Computed values

| formula | space group | case | functional | remark | result |
|---|---|---|---|---|---|
| TaFe2Pt(100) surface | I-4m2, tetragonal | d_slab = 5.6 Å | TASK | - | WF 4.17 eV |
| Ga7PAs5Sb | Cm, monoclinic | neutral antisite Ga on the As sublattice (GaAs) (site 3 of 5), pure-element reservoirs, 42-atom supercell | r²SCAN | doubtful | formation enthalpy 2.19 eV |
| Sb2STe2 | Cm, monoclinic | neutral S-site vacancy (VS) (6-fold site), 30-site supercell | HSE06+D3(BJ) | - | calculated energy gap between occupied and unoccupied states 0.138 eV |
| Rb3K2CuAs2 | R-3m, rhombohedral | - | HSE | - | Hill-averaged shear modulus GH 8.44 GPa; VRH Young's modulus 21.87 GPa; stiffness matrix element C11 34.11 GPa; stiffness matrix element C12 13.06 GPa; stiffness matrix element C13 4.99 GPa; stiffness matrix element C33 46.51 GPa |
| RhSn2 | I4/mcm | Re substituting for Sn, 1 in 16 | r²SCAN | - | density of states N(E) averaged over approximately EF ± 0.4 eV 0.485 states/eV per atom |
| CdNiF4 | - | film with its surfaces parallel to the (010) planes, ~10 Å thick ({110} of the parent tetragonal lattice), outermost F replaced by Br | HSE | doubtful | calculated band-gap energy 1.56 eV |
| Ti5GaSb2 | I4/mcm, tetragonal | - | GGA-PBEsol | - | stiffness matrix element C33 220.0 GPa; stiffness matrix element C44 58.19 GPa; Hill-averaged Poisson ratio 0.267; longitudinal sound velocity vl (polycrystalline) 5.824 km/s; vt (polycrystal) 3.282 km/s; Debye temperature from elastic constants 421.4 K |
| NbMo3Se6Te2 | P1, triclinic | Te-site Bi (BiTe) (next to 1 Mo and 2 Nb), 1 out of 4 | MACE-MPA-0 (machine-learned potential) | doubtful: it includes the strain energy of another functional's geometry | substitutional energy 0.91 eV |
| PdAuIn4 | P4/mmm, tetragonal | neutral antisite Pd on the Au sublattice (PdAu), pure-element reservoirs, 24-atom supercell | DFT-LDA | doubtful: it includes the strain energy of another functional's geometry | formation enthalpy -0.49 eV |
| Au5Ag6Cu | Immm, orthorhombic | - | PET-OMat-S (machine-learned potential) | - | formation energy per atom -0.05 eV atom⁻¹ |
| In8Te3Se4S | P3m1, trigonal | Se-site P (PSe) (site 3 of 4), 1 out of 12 | rVV10 | - | substitutional energy 1.42 eV |
| HfZrTa2Si2(100) surface | I4mm, tetragonal | d_slab = 9.5 Å | HSE | - | density of states N(E) averaged over approximately EF ± 0.2 eV 0.630 states/eV per atom |